[HSE06] ceria (CeO2), nickel at an interstitial site (Ni_i) (remark: a lower state may be missing; this method missed its lab check on levels): zero phonon line (hole capture at charge +1) = 2.62 eV, relaxation energy (hole capture at charge +1) = 1.32 eV, mean phonon energy (hole capture at charge +1) = 39 meV, lower bound on the Huang Rhys factor (hole capture at charge +1) = 33.5, classical barrier to nonradiative capture (hole capture at charge +1) = 0.32 eV, emission peak if radiative (hole capture at charge +1) = 1.30 eV
[ωB97M-V//ωB97X-D3(BJ)] the gas-phase protolysis TaHCp2(OH)2 + H2O → TaCp2(OH)3 + H2 (remark: this method missed its lab check on transition metals' reaction enthalpies): reaction enthalpy at 298 K = -51.7 kJ/mol, Gibbs energy of reaction at 100 °C and 1 bar = -46.7 kJ/mol, Gibbs energy of reaction at 200 °C and 1 bar = -45.9 kJ/mol, Gibbs energy of reaction at 300 °C and 1 bar = -45.4 kJ/mol, Gibbs energy of reaction at 400 °C and 1 bar = -45.4 kJ/mol